DFT results

| Compound | Space group | Case | Method | Remark | Result |
|---|---|---|---|---|---|
| InAl2Ga3N3P3 | P31m, trigonal | (11-20) biaxial strain, ε = +1.5% | MS2 | - | ΔE vs. the undeformed cell 5.072 meV/atom; mean biaxial stress (tension positive) 3.500 GPa |
| Au7Cu | C2/m | +2% biaxial strain in the (100) plane | MACE-MPA-0 (machine-learned potential) | - | ΔE vs. the undeformed cell 5.145 meV/atom; mean biaxial stress (tension positive) 2.232 GPa |
| Pt3SSe5 | R3, rhombohedral | (0001) biaxial strain, ε = -3% | PBE+D3(BJ) | - | ΔE vs. the undeformed cell 21.72 meV/atom; mean biaxial stress (tension positive) -5.909 GPa |
| NaGe2N3 | Cmc2_1, orthorhombic | -2.25% [010] uniaxial strain, lateral dimensions fixed | r2SCAN+D3(BJ)-ATM | - | ΔE vs. the undeformed cell 5.234 meV/atom; tension-positive uniaxial stress -6.237 GPa |
| HfTi3Si2Ge2 | Pm | +2% uniaxial strain along [100] | PET-OMAD-S (machine-learned potential) | - | ΔE vs. the undeformed cell 4.521 meV/atom; tension-positive uniaxial stress 4.516 GPa |
| Ba2SnTiO6 | P4/mmm | +1% uniaxial strain along [100], other dimensions held | PBE | - | ΔE vs. the undeformed cell 1.046 meV/atom; tension-positive uniaxial stress 2.341 GPa |
| BaTiO3 | Amm2 | -2.4% biaxial strain in the (001) plane, other dimensions held | PBE | - | ΔE vs. the undeformed cell 17.08 meV/atom; mean biaxial stress (tension positive) -8.867 GPa |
| TiHfO4 | Pmn2_1, orthorhombic | (001) biaxial strain, ε = +2.25% | PBE | - | ΔE vs. the undeformed cell 5.757 meV/atom; mean biaxial stress (tension positive) 2.151 GPa |
| GaScYN3 | P3m1, trigonal | +1% strain applied along the [11-20] axis | PET-MAD-S 1.6 (machine-learned potential) | - | ΔE vs. the undeformed cell 0.707 meV/atom; tension-positive uniaxial stress 1.774 GPa |
| Ge2SSe | Pmn2_1, orthorhombic | +2.4% [100]/[001] shear strain | LDA | - | ΔE vs. the undeformed cell 1.930 meV/atom; τ 1.264 GPa |
| NbCrTe4 | - | sheet, biaxial strain ε_∥ = +1% | MACE-MPA-0 (machine-learned potential) | - | ΔE vs. the undeformed cell 1.093 meV/atom; average in-plane stress (tensile positive) 0.423 N/m |
| marcasite-type OsP2 | Pnnm | +2% uniaxial strain along [100], other dimensions held | MACE-MPA-0 (machine-learned potential) | - | ΔE vs. the undeformed cell 7.215 meV/atom; tension-positive uniaxial stress 7.670 GPa |
| GeSi15 | P3m1, trigonal | +1.2% [0001]/[11-20] shear strain | Tersoff (force field) | - | ΔE vs. the undeformed cell 0.417 meV/atom; τ 0.552 GPa |
| C14 Laves phase Fe2Ti | P6_3/mmc, hexagonal | +2.4% strain applied along the [0001] axis | SevenNet-l3i5 (machine-learned potential) | - | ΔE vs. the undeformed cell 2.860 meV/atom; tension-positive uniaxial stress 3.077 GPa |
| cubic LaAlO3 | Pm-3m | +1.5% uniaxial strain along [110] | PBE | - | ΔE vs. the undeformed cell 2.353 meV/atom; tension-positive uniaxial stress 4.725 GPa |
| IrPtSi2 | Pmc21 | +5.4% shear strain between [010] and [100] | PET-MAD-S 1.6 (machine-learned potential) | - | ΔE vs. the undeformed cell 16.66 meV/atom; τ 6.680 GPa |
| Mo2W3 | Fmmm, orthorhombic | (001) biaxial strain, ε = -1% | PBE | doubtful | ΔE vs. the undeformed cell 5.176 meV/atom |
| CuBiSeO | P4/nmm, tetragonal | -1.6% strain applied along the [100] axis | PBE | - | ΔE vs. the undeformed cell 1.586 meV/atom |
| Ag4CuAl5 | P-6m2 | +1.12% shear strain between [11-20] and [0001] | PET-MAD-S 1.6 (machine-learned potential) | - | ΔE vs. the undeformed cell 0.190 meV/atom; τ 0.341 GPa |
| NbTaK2O6 | P4/mmm, tetragonal | +2.4% [100]/[001] shear strain | PBEsol | - | ΔE vs. the undeformed cell 2.231 meV/atom; τ 2.336 GPa |
| tetragonal InTe | I4/mcm | +4.5% shear strain between [100] and [001] | optB88-vdW | - | ΔE vs. the undeformed cell 2.831 meV/atom; τ 0.572 GPa |
| Zr2Pb4Sb2O13 | Imm2, orthorhombic | -3.6% strain applied along the [100] axis | PBEsol | - | ΔE vs. the undeformed cell 12.23 meV/atom; tension-positive uniaxial stress -7.418 GPa |
| SnSiGe2 | C2/m, monoclinic | (001) biaxial strain, ε = -1% | PBE | - | ΔE vs. the undeformed cell 2.095 meV/atom; mean biaxial stress (tension positive) -1.264 GPa |
| TiZrO4 | P2/c, monoclinic | (010) biaxial strain, ε = -1% | r2SCAN | - | ΔE vs. the undeformed cell 1.591 meV/atom; mean biaxial stress (tension positive) -1.986 GPa |